Simulation summary

* A15 triniobium aluminide: DFT-PBE density of states within about 0.2 eV of the Fermi energy 1.454 states/eV per atom
* In2RuLi [Fm-3m]: DFT-PBE density of states within about 0.2 eV of the Fermi energy 0.524 states/eV per atom, mean Fermi speed 6.159 10⁵ m/s
* NiPtMnCo2Fe5 [Pm]: DFT-PBEsol (remark: doubtful) density of states within about 0.2 eV of the Fermi energy 0.906 states/eV per atom
* NiPt2Co [P3m1], -3% equibiaxial strain in (0001): WC density of states within about 0.2 eV of the Fermi energy 1.146 states/eV per atom, mean Fermi speed 3.397 10⁵ m/s, spin polarisation of the electronic states near the Fermi level -65.93 %, highest spin magnetic moment among all atomic sites 1.931 μ_B
* zirconium sulfocarbide MAX phase [P6_3/mmc], at 5 GPa: SCAN density of states within about 0.2 eV of the Fermi energy 0.188 states/eV per atom
* MnNiAl [P63/mmc], +1% uniaxial strain along [1-100]: DFT (LDA) density of states within about 0.2 eV of the Fermi energy 0.691 states/eV per atom, spin polarisation of the electronic states near the Fermi level -38.09 %, highest spin magnetic moment among all atomic sites 2.954 μ_B
* Cd2AsF [R-3m], at 10 GPa: DFT-r2SCAN density of states within about 0.2 eV of the Fermi energy 0.017 states/eV per atom
* Ni2CoSi6 [P-3m1]: WC density of states within about 0.2 eV of the Fermi energy 0.199 states/eV per atom
* CuPt-ordered In2AsSb [R3m]: LDA+SOC (remark: doubtful) density of states within about 0.2 eV of the Fermi energy 0.044 states/eV per atom
* SnNi4Lu [F-43m]: DFT-r2SCAN density of states within about 0.2 eV of the Fermi energy 0.841 states/eV per atom
* AgCoZr2 [Amm2]: DFT (LDA) density of states within about 0.2 eV of the Fermi energy 0.860 states/eV per atom, mean Fermi speed 2.154 10⁵ m/s
* In2SnTe4, 2D sheet: r2SCAN+SOC density of states within about 0.2 eV of the Fermi energy 0.221 states/eV per atom